magnesium manganite (MgMn2O4) (#141) by r²SCAN+U → net magnetic moment 0.00 μB/atom; vs measured: MgMn2O4 (phase not stated): saturation moment per atom = 0.029 μB (4.2 K, approximate)
CuCaSrO2Br2 (#107) by r²SCAN+rVV10 → net magnetic moment 0.00 μB/atom